Relaxed structures from a DFT study of Be on Si's site next to interstitial O in SiC (P63mc)

They can include metastable forms and reference structures, such as a clean host or a free molecule. Learned potentials proposed many of the starting structures, and made any amorphous part.

A periodic cell (BeC200OSi199, charge -1, net moment 1 μB), relaxed in HSEsol:
401
Lattice="15.3109 0 0 -7.6554 13.2596 0 0 0 20.0429" pbc="T T T"
Si 3.06 0 0
Si 6.123 0 0.001
Si 4.592 2.653 0.001
Si 3.062 5.305 0.001
Si 6.125 5.305 0.002
Si -1.533 7.955 0
Si 1.531 7.955 0.001
Si 4.594 7.956 0.002
Si 7.655 7.956 0
Si 10.716 7.955 0
Si -3.064 10.608 0.003
Si -0.001 10.608 0.001
Si 9.185 10.607 0
C 3.058 -0.001 1.879
C 13.771 2.647 1.867
C 1.527 2.651 1.874
C 4.588 2.652 1.881
C 7.648 2.651 1.876
C 10.704 2.652 1.862
C -0.003 5.302 1.874
C 3.059 5.303 1.881
C 6.12 5.303 1.881
C 9.181 5.303 1.876
C 12.241 5.303 1.871
C -1.535 7.954 1.879
C 1.528 7.952 1.881
C 4.59 7.954 1.881
C 7.652 7.954 1.879
C 10.713 7.954 1.879
C -3.066 10.606 1.882
C -0.005 10.605 1.88
C 3.057 10.602 1.876
C 6.12 10.605 1.876
C 9.182 10.606 1.879
C 4.586 13.249 1.862
C -1.537 13.258 1.88
C 1.524 13.256 1.872
C 7.651 13.255 1.871
Si -0.005 1.763 2.491
Si 3.056 1.766 2.505
Si 6.118 1.767 2.507
Si 9.177 1.764 2.498
Si 12.228 1.757 2.475
Si -1.539 4.419 2.491
Si 1.527 4.418 2.503
Si 4.589 4.419 2.51
Si 7.651 4.418 2.506
Si 10.712 4.416 2.5
Si -3.067 7.069 2.505
Si -0.005 7.069 2.505
Si 3.059 7.07 2.51
Si 6.121 7.071 2.509
Si 9.183 7.07 2.507
Si -4.598 9.722 2.508
Si -1.536 9.721 2.509
Si 1.526 9.72 2.507
Si 4.589 9.722 2.506
Si 7.651 9.722 2.507
Si -6.13 12.374 2.505
Si -3.068 12.374 2.509
Si -0.006 12.373 2.506
Si 3.054 12.37 2.498
Si 6.118 12.374 2.5
C 12.206 1.744 4.338
C -0.012 1.762 4.37
C 3.053 1.765 4.392
C 6.112 1.765 4.391
C 9.167 1.76 4.379
C -1.543 4.413 4.37
C 1.525 4.417 4.389
C 4.586 4.418 4.396
C 7.649 4.417 4.391
C 10.71 4.414 4.384
C -3.068 7.067 4.389
C -0.008 7.067 4.392
C 3.057 7.068 4.396
C 6.12 7.07 4.394
C 9.181 7.068 4.391
C -4.6 9.721 4.392
C -1.539 9.718 4.394
C 1.522 9.716 4.391
C 4.587 9.721 4.391
C 7.649 9.722 4.391
C -6.132 12.374 4.389
C -3.072 12.373 4.394
C -0.012 12.369 4.389
C 3.045 12.364 4.379
C 6.115 12.373 4.384
Si 13.726 2.622 4.932
Si 1.52 2.645 4.997
Si 4.584 2.65 5.016
Si 7.645 2.647 5.01
Si 10.698 2.641 4.998
Si -0.012 5.299 4.997
Si 3.055 5.301 5.019
Si 6.12 5.302 5.014
Si 9.183 5.299 5.012
Si 12.242 5.297 5.01
Si -1.54 7.949 5.016
Si 1.524 7.95 5.016
Si 4.589 7.954 5.014
Si 7.652 7.954 5.013
Si 10.713 7.952 5.013
Si -3.07 10.604 5.014
Si -0.008 10.602 5.013
Si 3.052 10.602 5.01
Si 6.118 10.608 5.012
Si 9.18 10.607 5.013
Si 4.573 13.25 4.998
Si -4.604 13.257 5.016
Si -1.54 13.256 5.013
Si 1.519 13.254 5.007
Si 7.645 13.258 5.01
C 13.681 2.596 6.757
C 3.049 0.004 6.896
C 15.301 0.001 6.884
C 7.64 2.647 6.886
C 10.687 2.637 6.867
C 1.501 2.655 6.893
C 4.576 2.651 6.894
C -0.013 5.278 6.893
C 3.056 5.301 6.903
C 6.121 5.302 6.893
C 9.183 5.3 6.889
C 12.244 5.296 6.884
C -1.534 7.944 6.896
C 1.522 7.943 6.894
C 4.59 7.954 6.893
C 7.653 7.955 6.891
C 10.714 7.952 6.891
C -3.068 10.605 6.893
C -0.009 10.601 6.891
C 3.05 10.598 6.886
C 6.118 10.608 6.889
C 9.181 10.608 6.891
C 4.564 13.242 6.867
C -1.542 13.257 6.891
C 1.515 13.251 6.883
Si -0.121 3.467 7.29
Si 1.511 0.888 7.528
Si 4.585 0.884 7.522
Si 7.647 0.881 7.517
Si 10.704 0.877 7.512
Si 13.744 0.864 7.522
Si 3.047 3.537 7.536
Si 6.117 3.533 7.52
Si 9.176 3.527 7.517
Si 12.213 3.516 7.522
Si -1.539 6.169 7.528
Si 1.524 6.176 7.536
Si 4.593 6.189 7.524
Si 7.657 6.187 7.519
Si 10.719 6.18 7.523
Si -3.065 8.834 7.52
Si -0.005 8.834 7.522
Si 3.056 8.836 7.52
Si 6.123 8.843 7.519
Si 9.186 8.84 7.52
Si -4.6 11.493 7.52
Si -1.537 11.489 7.519
Si 1.523 11.487 7.517
Si 4.58 11.488 7.517
Si 7.649 11.498 7.523
O -0.574 3.205 8.871
C 13.743 0.826 9.366
C 1.532 0.906 9.415
C 4.597 0.886 9.408
C 7.651 0.882 9.402
C 10.704 0.877 9.393
C 3.144 3.549 9.42
C 6.147 3.541 9.404
C 9.169 3.533 9.398
C 12.179 3.534 9.366
C -1.512 6.178 9.415
C 4.614 6.201 9.407
C 7.667 6.194 9.403
C 10.731 6.193 9.404
C 1.583 6.253 9.42
C -3.058 8.841 9.405
C 0.003 8.843 9.408
C 6.134 8.848 9.403
C 9.194 8.845 9.404
C 3.077 8.858 9.404
C -4.591 11.496 9.405
C -1.532 11.492 9.405
C 1.527 11.49 9.402
C 4.581 11.479 9.398
C 7.666 11.501 9.404
C 0.351 3.739 9.692
Si 3.062 0.002 10.028
Si 6.127 -0.001 10.024
Si 9.188 0.002 10.017
Si 12.256 0.001 10.001
Si 15.266 0.037 10.009
Be 13.553 2.522 9.968
Si 4.643 2.653 10.034
Si 7.666 2.652 10.022
Si 10.722 2.659 10.001
Si 12.257 5.247 10.009
Si 3.092 5.322 10.035
Si 6.142 5.309 10.023
Si 9.2 5.3 10.015
Si -4.589 7.951 10.021
Si -1.53 7.956 10.028
Si 1.557 7.999 10.034
Si 4.606 7.969 10.023
Si 7.664 7.961 10.02
Si -6.127 10.615 10.021
Si -3.061 10.609 10.023
Si 0 10.611 10.024
Si 3.067 10.618 10.022
Si 6.127 10.623 10.015
Si 1.698 2.625 10.13
Si 0.059 5.463 10.13
C 0.007 0.011 11.895
C 3.073 0.004 11.91
C 6.131 0.002 11.906
C 9.191 0.004 11.9
C 12.255 0.009 11.891
C -1.497 2.672 11.852
C 4.618 2.652 11.916
C 7.669 2.653 11.904
C 10.728 2.654 11.891
C -3.05 5.305 11.895
C 3.081 5.315 11.914
C 6.137 5.309 11.904
C 9.197 5.306 11.898
C -4.585 7.959 11.902
C -1.523 7.965 11.91
C 1.543 7.978 11.916
C 4.603 7.966 11.904
C 7.664 7.961 11.901
C -6.118 10.614 11.902
C -3.057 10.611 11.903
C 0.005 10.614 11.906
C 3.069 10.62 11.904
C 6.131 10.617 11.898
C 1.592 2.648 11.978
C 0.027 5.36 11.978
Si -0.01 1.792 12.499
Si 6.145 1.77 12.535
Si 9.208 1.773 12.521
Si 12.298 1.797 12.482
Si -1.516 4.4 12.499
Si 4.61 4.423 12.535
Si 7.67 4.422 12.525
Si 10.735 4.417 12.516
Si -3.053 7.066 12.523
Si 3.073 7.085 12.535
Si 6.134 7.078 12.527
Si 9.196 7.073 12.523
Si -4.589 9.727 12.527
Si -1.527 9.73 12.531
Si 1.542 9.742 12.535
Si 4.602 9.737 12.525
Si 7.661 9.732 12.523
Si -6.125 12.387 12.523
Si -3.055 12.377 12.531
Si 0.009 12.382 12.528
Si 3.077 12.392 12.521
Si 6.13 12.393 12.516
Si 3.099 1.761 12.572
Si 1.553 4.433 12.556
Si 0.012 7.109 12.572
C 0.014 1.774 14.407
C 3.086 1.765 14.444
C 6.137 1.77 14.42
C 9.196 1.771 14.411
C 12.26 1.775 14.395
C -1.52 4.43 14.407
C 1.544 4.428 14.434
C 4.603 4.423 14.421
C 7.664 4.423 14.413
C 10.726 4.424 14.407
C -3.054 7.077 14.413
C 0.008 7.095 14.444
C 3.069 7.08 14.421
C 6.131 7.076 14.414
C 9.193 7.075 14.411
C -4.588 9.727 14.414
C -1.527 9.73 14.418
C 1.538 9.734 14.42
C 4.6 9.73 14.413
C 7.661 9.728 14.411
C -6.117 12.381 14.413
C -3.055 12.377 14.418
C 0.006 12.38 14.415
C 3.069 12.383 14.411
C 6.132 12.382 14.407
Si 0.006 0.011 15.023
Si 6.132 0.002 15.034
Si 9.195 0.006 15.028
Si 12.257 0.014 15.017
Si -1.521 2.659 15.014
Si 1.539 2.652 15.033
Si 4.609 2.655 15.045
Si 7.668 2.655 15.03
Si 10.733 2.654 15.017
Si -3.05 5.305 15.023
Si 0.003 5.312 15.033
Si 3.072 5.31 15.041
Si 6.134 5.308 15.032
Si 9.197 5.306 15.026
Si -4.587 7.958 15.028
Si -1.53 7.965 15.041
Si 1.541 7.969 15.045
Si 4.601 7.963 15.032
Si 7.663 7.961 15.029
Si -6.12 10.613 15.028
Si -3.058 10.611 15.034
Si 0.005 10.614 15.034
Si 3.07 10.618 15.03
Si 6.131 10.617 15.026
Si -4.586 13.257 15.041
C 0.004 0.003 16.908
C 3.066 -0.001 16.92
C 6.127 0.002 16.915
C 9.189 0.002 16.91
C 12.253 0.004 16.904
C -1.526 2.656 16.904
C 1.537 2.654 16.915
C 4.601 2.656 16.922
C 7.66 2.655 16.911
C 10.722 2.655 16.904
C -3.058 5.307 16.908
C 0.004 5.309 16.915
C 3.069 5.309 16.919
C 6.13 5.307 16.914
C 9.191 5.307 16.908
C -4.59 7.959 16.911
C -1.531 7.961 16.92
C 1.538 7.962 16.922
C 4.598 7.96 16.914
C 7.659 7.959 16.911
C -6.121 10.61 16.911
C -3.06 10.61 16.915
C 0.002 10.61 16.915
C 3.066 10.611 16.911
C 6.129 10.611 16.908
Si 1.533 0.886 17.537
Si 4.596 0.886 17.541
Si 7.659 0.886 17.536
Si 10.722 0.887 17.529
Si 13.783 0.888 17.528
Si 0.002 3.538 17.533
Si 3.066 3.539 17.54
Si 6.131 3.54 17.541
Si 9.192 3.538 17.531
Si 12.253 3.538 17.528
Si -1.529 6.19 17.537
Si 1.535 6.191 17.54
Si 4.599 6.192 17.541
Si 7.66 6.191 17.536
Si 10.721 6.189 17.533
Si -3.062 8.842 17.541
Si 0.002 8.843 17.541
Si 3.068 8.844 17.541
Si 6.129 8.844 17.536
Si 9.189 8.842 17.536
Si -4.592 11.492 17.541
Si -1.529 11.493 17.54
Si 1.534 11.495 17.536
Si 4.597 11.496 17.531
Si 7.658 11.495 17.533
C 1.531 0.884 19.423
C 4.593 0.885 19.427
C 7.654 0.885 19.422
C 10.716 0.884 19.415
C 13.779 0.883 19.415
C -0.001 3.536 19.42
C 3.063 3.537 19.425
C 6.124 3.538 19.426
C 9.183 3.538 19.416
C 12.247 3.537 19.415
C -1.532 6.189 19.423
C 1.532 6.189 19.425
C 4.594 6.189 19.426
C 7.655 6.189 19.423
C 10.716 6.189 19.42
C -3.064 8.841 19.427
C 0 8.84 19.427
C 3.063 8.84 19.426
C 6.125 8.84 19.423
C 9.186 8.84 19.423
C -4.594 11.491 19.427
C -1.532 11.492 19.426
C 1.53 11.491 19.422
C 4.593 11.489 19.416
C 7.655 11.491 19.42
Si 9.185 0 20.037
Si 15.309 -0.001 20.036
Si 1.53 2.653 20.038
Si 7.654 2.653 20.04
Si 10.713 2.653 20.03
Si 13.777 2.651 20.032
Si -0.001 5.304 20.038
Si 9.185 5.304 20.039
Si 12.246 5.304 20.036
Si 3.062 10.607 20.04
Si 6.123 10.608 20.039
Si 4.592 13.256 20.03

A periodic cell (BeC200OSi199, charge -2), relaxed in HSEsol:
401
Lattice="15.3109 0 0 -7.6554 13.2596 0 0 0 20.0429" pbc="T T T"
Si 1.531 2.646 0.003
Si 4.593 2.646 0.003
Si 7.655 2.646 0.001
Si 13.78 2.646 0.001
Si -0.006 5.304 0.001
Si 3.062 5.303 0.001
Si 6.129 5.304 0.001
Si -1.546 7.959 0
Si 1.526 7.956 0.002
Si 4.597 7.956 0.002
Si 7.669 7.959 0
Si -3.064 10.601 0.016
Si -0.01 10.606 0.005
Si 3.062 10.606 0.003
Si 6.134 10.606 0.005
Si 9.188 10.601 0.016
Si -4.594 13.244 0.008
Si -1.534 13.248 0.005
Si 7.658 13.248 0.005
Si 1.529 13.255 0.001
Si 4.595 13.255 0.001
C 10.717 7.827 1.709
C -3.052 10.616 1.842
C 9.176 10.616 1.842
C 0.004 0.001 1.882
C 6.12 0.001 1.882
C -1.528 2.647 1.879
C 7.652 2.647 1.879
C 10.717 2.646 1.877
C 1.532 2.653 1.881
C 4.592 2.653 1.881
C -0.001 5.305 1.879
C 3.062 5.305 1.88
C 6.125 5.305 1.879
C 9.179 5.287 1.872
C 12.256 5.287 1.872
C -1.538 7.958 1.876
C 1.529 7.955 1.88
C 4.595 7.955 1.88
C 7.662 7.958 1.876
C -0.003 10.602 1.884
C 3.062 10.605 1.882
C 6.127 10.602 1.884
C -4.594 13.258 1.884
C 1.53 13.257 1.879
C 4.594 13.257 1.879
Be -4.594 9.628 2.15
Si 0.001 1.761 2.503
Si 3.062 1.757 2.504
Si 6.123 1.761 2.503
Si 9.185 1.766 2.502
Si 12.25 1.766 2.502
Si -1.537 4.419 2.501
Si 1.528 4.422 2.504
Si 4.596 4.422 2.504
Si 7.661 4.419 2.501
Si 10.717 4.423 2.497
Si -3.107 7.09 2.466
Si -0.017 7.08 2.502
Si 3.062 7.075 2.504
Si 6.14 7.08 2.502
Si 9.23 7.09 2.466
Si -1.589 9.739 2.491
Si 1.522 9.726 2.503
Si 4.601 9.726 2.503
Si 7.712 9.739 2.491
Si -6.114 12.326 2.491
Si -3.073 12.326 2.491
Si -0.009 12.37 2.501
Si 3.062 12.374 2.503
Si 6.133 12.37 2.501
O -4.594 9.113 3.588
C -0.006 1.783 4.392
C 3.062 1.778 4.393
C 6.13 1.783 4.392
C 9.187 1.771 4.39
C 12.248 1.771 4.39
C -1.535 4.426 4.39
C 1.529 4.428 4.391
C 4.595 4.428 4.391
C 7.658 4.426 4.39
C 10.717 4.421 4.389
C -3.068 7.071 4.384
C -0.006 7.082 4.39
C 3.062 7.078 4.391
C 6.129 7.082 4.39
C 9.192 7.071 4.384
C -1.546 9.739 4.396
C 1.529 9.729 4.392
C 4.595 9.729 4.392
C 7.67 9.739 4.396
C -6.14 12.405 4.395
C -3.047 12.405 4.395
C 0.001 12.382 4.392
C 3.062 12.379 4.391
C 6.123 12.382 4.392
C -4.594 9.833 4.793
Si -0.004 0.017 5.006
Si 3.062 0.004 5.003
Si 6.128 0.017 5.006
Si 9.185 0.003 5.006
Si 12.25 0.003 5.006
Si -1.535 2.662 5.005
Si 1.53 2.659 5.006
Si 4.594 2.659 5.006
Si 7.658 2.662 5.005
Si 10.717 2.659 5.005
Si -3.067 5.32 5.004
Si -0.006 5.314 5.003
Si 3.062 5.31 5.005
Si 6.13 5.314 5.003
Si 9.191 5.32 5.004
Si -4.594 7.993 5.003
Si -1.554 7.965 4.997
Si 1.525 7.961 5.005
Si 4.598 7.961 5.005
Si 7.678 7.965 4.997
Si -0.01 10.611 5.005
Si 3.062 10.61 5.006
Si 6.134 10.611 5.005
Si -3.017 10.673 5.094
Si 9.141 10.673 5.094
C -0.006 0.009 6.896
C 3.062 0.008 6.894
C 6.129 0.009 6.896
C 9.187 0.003 6.891
C 12.248 0.003 6.891
C -1.533 2.656 6.89
C 1.53 2.658 6.89
C 4.594 2.658 6.89
C 7.657 2.656 6.89
C 10.717 2.653 6.89
C -0.002 5.31 6.888
C 3.062 5.309 6.889
C 6.126 5.31 6.888
C 9.187 5.301 6.894
C 12.247 5.301 6.894
C 10.717 7.919 6.936
C -1.537 7.961 6.888
C 1.529 7.961 6.889
C 4.595 7.961 6.889
C 7.66 7.961 6.888
C 0 10.615 6.894
C 3.062 10.611 6.889
C 6.124 10.615 6.894
C -3.039 10.636 6.964
C 9.163 10.636 6.964
Si 1.529 0.889 7.515
Si 4.594 0.889 7.515
Si 7.657 0.891 7.515
Si 10.717 0.887 7.513
Si 13.778 0.891 7.515
Si -0.002 3.542 7.512
Si 3.062 3.54 7.512
Si 6.126 3.542 7.512
Si 9.186 3.54 7.513
Si 12.248 3.54 7.513
Si -1.538 6.194 7.511
Si 1.529 6.193 7.511
Si 4.595 6.193 7.511
Si 7.662 6.194 7.511
Si 10.717 6.18 7.535
Si -3.074 8.838 7.522
Si -0.007 8.844 7.511
Si 3.062 8.843 7.512
Si 6.131 8.844 7.511
Si 9.198 8.838 7.522
Si -4.594 11.505 7.541
Si -1.517 11.507 7.548
Si 1.531 11.494 7.514
Si 4.593 11.494 7.514
Si 7.641 11.507 7.548
C 1.529 0.887 9.405
C 4.594 0.887 9.405
C 7.657 0.888 9.404
C 10.717 0.885 9.402
C 13.777 0.888 9.404
C -0.001 3.539 9.401
C 3.062 3.539 9.401
C 6.125 3.539 9.401
C 9.186 3.535 9.403
C 12.249 3.535 9.403
C -1.533 6.19 9.402
C 1.531 6.19 9.4
C 4.593 6.19 9.4
C 7.657 6.19 9.402
C 10.717 6.175 9.422
C -3.061 8.842 9.414
C -0.001 8.843 9.402
C 3.062 8.842 9.4
C 6.124 8.843 9.402
C 9.185 8.842 9.414
C -4.594 11.5 9.424
C -1.519 11.502 9.427
C 1.533 11.494 9.403
C 4.591 11.494 9.403
C 7.643 11.502 9.427
Si -0.004 0.007 10.028
Si 3.062 0.005 10.027
Si 6.127 0.007 10.028
Si 9.187 0.002 10.02
Si 12.248 0.002 10.02
Si -1.532 2.654 10.019
Si 1.53 2.655 10.019
Si 4.594 2.655 10.019
Si 7.656 2.654 10.019
Si 10.717 2.653 10.019
Si -3.062 5.302 10.024
Si -0.002 5.307 10.017
Si 3.062 5.307 10.017
Si 6.125 5.307 10.017
Si 9.186 5.302 10.024
Si -1.533 7.958 10.02
Si 1.53 7.959 10.017
Si 4.594 7.959 10.017
Si 7.656 7.958 10.02
Si 10.717 7.953 10.02
Si -3.059 10.611 10.026
Si 0.005 10.61 10.027
Si 3.062 10.609 10.019
Si 6.119 10.61 10.027
Si 9.183 10.611 10.026
C -0.001 0.004 11.906
C 3.062 0.005 11.905
C 6.125 0.004 11.906
C 9.186 0 11.901
C 12.248 0 11.901
C -1.53 2.652 11.899
C 1.531 2.654 11.9
C 4.593 2.654 11.9
C 7.654 2.652 11.899
C 10.717 2.651 11.899
C -3.059 5.301 11.903
C 0.001 5.304 11.897
C 3.062 5.305 11.898
C 6.123 5.304 11.897
C 9.183 5.301 11.903
C -4.594 7.955 11.902
C -1.529 7.955 11.901
C 1.532 7.956 11.898
C 4.592 7.956 11.898
C 7.653 7.955 11.901
C -6.126 10.609 11.905
C -3.061 10.609 11.905
C 0.003 10.607 11.905
C 3.062 10.608 11.9
C 6.121 10.607 11.905
Si 0 1.77 12.529
Si 3.062 1.771 12.529
Si 6.123 1.77 12.529
Si 9.186 1.768 12.527
Si 12.249 1.768 12.527
Si -1.528 4.419 12.526
Si 1.531 4.421 12.526
Si 4.593 4.421 12.526
Si 7.652 4.419 12.526
Si 10.717 4.419 12.525
Si -3.062 7.071 12.525
Si 0.001 7.072 12.526
Si 3.062 7.072 12.526
Si 6.123 7.072 12.526
Si 9.185 7.071 12.525
Si -4.594 9.723 12.526
Si -1.531 9.723 12.528
Si 1.532 9.723 12.529
Si 4.592 9.723 12.529
Si 7.654 9.723 12.528
Si -6.124 12.377 12.529
Si -3.063 12.377 12.529
Si 0 12.376 12.529
Si 3.062 12.375 12.528
Si 6.124 12.376 12.529
C 0.001 1.768 14.412
C 3.062 1.769 14.413
C 6.123 1.768 14.412
C 9.185 1.766 14.411
C 12.249 1.766 14.411
C -1.526 4.416 14.407
C 1.532 4.419 14.411
C 4.592 4.419 14.411
C 7.65 4.416 14.407
C 10.717 4.417 14.407
C -3.06 7.069 14.406
C 0.002 7.069 14.409
C 3.062 7.07 14.411
C 6.121 7.069 14.409
C 9.184 7.069 14.406
C -4.594 9.722 14.407
C -1.53 9.722 14.41
C 1.532 9.721 14.412
C 4.591 9.721 14.412
C 7.654 9.722 14.41
C -6.124 12.376 14.411
C -3.063 12.376 14.411
C 0 12.375 14.412
C 3.062 12.374 14.413
C 6.124 12.375 14.412
Si 0.001 0 15.033
Si 3.062 -0.001 15.034
Si 6.123 0 15.033
Si -1.529 2.65 15.033
Si 1.531 2.651 15.035
Si 4.592 2.651 15.035
Si 7.653 2.65 15.033
Si 10.717 2.65 15.031
Si -3.058 5.3 15.022
Si 0.001 5.302 15.032
Si 3.062 5.303 15.033
Si 6.123 5.302 15.032
Si 9.182 5.3 15.022
Si -1.53 7.953 15.029
Si 1.531 7.954 15.034
Si 4.593 7.954 15.034
Si 7.654 7.953 15.029
Si 10.717 7.953 15.026
Si -6.124 10.607 15.03
Si -3.063 10.607 15.03
Si 0 10.605 15.032
Si 3.062 10.606 15.035
Si 6.124 10.605 15.032
Si 1.53 13.258 15.034
Si 4.594 13.258 15.034
C 0.001 -0.001 16.906
C 6.123 -0.001 16.906
C -1.529 2.647 16.909
C 1.531 2.65 16.912
C 4.592 2.65 16.912
C 7.653 2.647 16.909
C 10.717 2.648 16.907
C -3.054 5.294 16.89
C 0.001 5.301 16.909
C 3.062 5.302 16.911
C 6.123 5.301 16.909
C 9.178 5.294 16.89
C 10.717 7.948 16.894
C -1.528 7.951 16.9
C 1.531 7.953 16.91
C 4.593 7.953 16.91
C 7.652 7.951 16.9
C -6.125 10.607 16.899
C -3.062 10.607 16.899
C 0.001 10.604 16.905
C 3.062 10.605 16.912
C 6.122 10.604 16.905
C -4.594 13.258 16.908
C 1.53 13.256 16.911
C 4.593 13.256 16.911
Si 1.532 0.879 17.542
Si 4.592 0.879 17.542
Si 7.653 0.88 17.541
Si 10.717 0.88 17.54
Si 13.782 0.88 17.541
Si 0 3.533 17.541
Si 3.062 3.533 17.542
Si 6.124 3.533 17.541
Si 9.185 3.532 17.536
Si 12.25 3.532 17.536
Si -1.534 6.186 17.536
Si 1.53 6.186 17.541
Si 4.594 6.186 17.541
Si 7.657 6.186 17.536
Si 10.717 6.167 17.506
Si -3.061 8.837 17.529
Si -0.003 8.837 17.54
Si 3.062 8.837 17.541
Si 6.127 8.837 17.54
Si 9.185 8.837 17.529
Si -4.594 11.487 17.541
Si -1.532 11.489 17.536
Si 1.529 11.488 17.542
Si 4.595 11.488 17.542
Si 7.655 11.489 17.536
C 1.532 0.881 19.424
C 4.592 0.881 19.424
C 7.653 0.879 19.422
C 10.717 0.878 19.422
C 13.782 0.879 19.422
C 0 3.533 19.423
C 3.062 3.534 19.424
C 6.123 3.533 19.423
C 9.183 3.525 19.417
C 12.252 3.525 19.417
C 10.717 6.142 19.353
C -1.533 6.184 19.418
C 1.53 6.186 19.423
C 4.594 6.186 19.423
C 7.657 6.184 19.418
C -3.06 8.834 19.391
C -0.002 8.837 19.421
C 3.062 8.837 19.424
C 6.126 8.837 19.421
C 9.184 8.834 19.391
C -4.594 11.489 19.41
C -1.528 11.49 19.404
C 1.53 11.487 19.424
C 4.594 11.487 19.424
C 7.652 11.49 19.404
Si 10.717 2.648 20.041
Si 9.194 5.298 20.036
Si 12.24 5.298 20.036
Si 10.717 7.913 19.984
